Computed values

crystal & space group & case & functional & CBM depth below vacuum [eV] & measured \\
\hline
Te-I & - & (0001) face, thickness t = 6.0 Å & r2SCAN & 5.5 & Te (P3121): electron affinity 4.6 eV \\
zinc-blende CdTe & F-43m & (110) surface, 6.8 Å film & HSE06 & 3.4 & CdTe (cubic, F-43m): electron affinity 4.28 eV \\
hexagonal B1 N1 & P-6m2, #187 & isolated sheet, layer number N = 1 & HSE06 & 1.0 & B1 N1 (cubic, F-43m): electron affinity -0.3 eV \\
gamma-TeO$_{2}$ & - & (010) face, thickness t = 7.7 Å & HSE03 & 2.7 & - \\